Computed values

formula & case & theory & remark & result \\
\hline
amorphous Hf2Si2O5N2 & reaction Hf-O + HCl → Hf-Cl + H-O of one molecule with one Hf-O bond, at one 1.96 Å bond picked for a low product, with the attacked Hf bonded to 6 O, and the leaving O to 2 Hf at an angle of 147° to the bond & r2SCAN on r2SCAN+rVV10 geometries & the same calculation in r2SCAN+rVV10 missed its lab check on reaction energies; a learned potential made the glass; other bonds change too; the search is unsure in glasses with a metal; the molecule splits at another bond first; the attacked bond doesn't fully break & energy change on reaction, starting from the free gas and the gas-free glass (negative when favoured) -1.51 eV \\
*RuH2(PF3)4 + *H → *RuH(PF3)4 + *H2 on the mixed Al/Ru-terminated RuAl(110) surface & - & RPBE//rev-vdW-DF2 & this method puts whole depositions too far uphill; a pose with a barely broken bond is lower & reaction energy relative to isolated adsorbed species, without coadsorbate interactions -0.73 eV \\
the reaction CH3C(CH2)CH2* → tmm* + H* on Al-terminated NiAl(100) & tmm: trimethylenemethane & optB88-vdW//rev-vdW-DF2 & not checked against measurements & reaction energy relative to isolated adsorbed species, without coadsorbate interactions -0.65 eV \\
reaction C2H6* → 2 CH3* on Al/Cu-terminated θ-CuAl2(101) & - & optB88-vdW//rev-vdW-DF2 & not checked against measurements & reaction energy relative to isolated adsorbed species, without coadsorbate interactions 0.00 eV \\
CH2C(O)CHCC + O → CHC(O)CHCC + OH reaction with all species adsorbed on Rh(100) & - & rev-vdW-DF2 & not checked against measurements & reaction energy relative to isolated adsorbed species, without coadsorbate interactions 0.34 eV \\
otherwise clean Si0.5Ge0.5(001)-2×1, strained to the lattice of Si (−2.0%) & reaction SiH2* → SiH* + H* (decomposition of an adsorbed fragment; the group's H moves to a surface Si atom that is two bonds from its site) bridging the two atoms of one dimer (Si and Si), 2.36 nm² cell & rev-vdW-DF2//r2SCAN+rVV10 & not checked against measurements; one random arrangement of the alloy; the path was followed in a higher electronic state & reaction energy (ΔE_rxn) 0.16 eV \\
step H2O* → OH* + H* on COD-precovered Ru(0001) (1.3 COD/nm²) & 1.59 nm² cell, cod: 1,5-cyclooctadiene & rev-vdW-DF2 & not checked against measurements & reaction energy relative to isolated adsorbed species, without coadsorbate interactions -0.49 eV \\
elementary step Al(CH3)2ClF* → Al(CH3)2F* + Cl* on D0₂₃-type ZrAl3(110) with Al termination & - & RPBE//rev-vdW-DF2 & this method puts whole depositions too far uphill & reaction energy relative to isolated adsorbed species, without coadsorbate interactions 0.04 eV \\
monoclinic HfO2(-111) ALD starting surface with 2.3 terminal hydroxyls and 2.3 bridging hydroxyls (OH) per nm² & reaction O-H* + Ni(iPr-amd)2 → O-Ni(iPr-amd)* + HiPr-amd (first ligand exchange; iPr-amd = N,N'-diisopropylacetamidinato), 1.31 nm² supercell & rev-vdW-DF2//r2SCAN+rVV10 & not checked against measurements & net reaction energy including product desorption, from separated reactants to separated products -0.96 eV; best-site reaction energy including product desorption, from separated reactants to separated products (best of the sites found) -0.94 eV; energy change from separated reactants to products still adsorbed on the surface -2.02 eV; desorption energy of the volatile product 1.05 eV \\
TiF2* + H* → TiF* + HF* step on C54-structured TiSi2(131) with Si/Ti termination, Miller indices referred to axes a < b < c & - & optB88-vdW//rev-vdW-DF2 & this method puts whole depositions too far uphill & reaction energy relative to isolated adsorbed species, without coadsorbate interactions 2.44 eV \\
α-cristobalite SiO2(101) with 4.9 single silanols per nm² & reaction O-SiMe2(NMe2)* + O3 → O-SiMe(NMe2)(OOOMe)* (oxidant's insertion; following O-H* + SiMe2(NMe2)2 → O-SiMe2(NMe2)* + HNMe2; the grafted Si is bonded to one O of the surface), 1.63 nm² cell & ωB97M-V//r2SCAN+rVV10 & not checked against measurements & E_rxn (product vs. separated reactants) -3.15 eV \\
the reaction CH3CH2CH3* → CH3CHCH3* + H* on Ni/Si-terminated NiSi(010) (axes b < a < c) & - & rev-vdW-DF2 & not checked against measurements & reaction energy relative to isolated adsorbed species, without coadsorbate interactions -0.52 eV \\
clean Si(111)-2×2 with adatoms & reaction SbCl3(g) → SbCl2* + Cl* (dissociative adsorption; SbCl2 goes to the Si rest atom and Cl to the Si adatom) at an adatom and the nearest rest atom (bare Si and bare Si), 1.54 nm² cell & r2SCAN+rVV10 & not checked against measurements; other bonds change too & E_rxn (product vs. separated reactants) -1.98 eV \\
the reaction hfac* + H2O* → Hhfac* + OH* on Ir(100) & Hhfac: hexafluoroacetylacetone (enol), hfac: hexafluoroacetylacetonate & rev-vdW-DF2 & not checked against measurements & reaction energy relative to isolated adsorbed species, without coadsorbate interactions -0.31 eV \\
otherwise clean GaSb(110) surface & reaction Ga(CH3)2* → GaCH3* + CH3* (decomposition of an adsorbed fragment; the group's CH3 moves to a surface Ga atom that is three or more bonds from its site, and its Ga atom bonds to a surface Sb atom that is two bonds from its site) at two bonded surface atoms (Ga-CH3 and Sb-Ga(CH3)2), 1.58 nm² supercell & r2SCAN+rVV10 & not checked against measurements & reaction energy (ΔE_rxn) 0.61 eV; reaction energy for forming the product at the most favourable site found 0.21 eV \\
surface reaction CH3CNHCH3_ads → CH3CNHCH2_ads + H_ads on CoSi2(110), Co/Si termination & - & r2SCAN+rVV10//rev-vdW-DF2 & not checked against measurements & reaction energy relative to isolated adsorbed species, without coadsorbate interactions -0.25 eV \\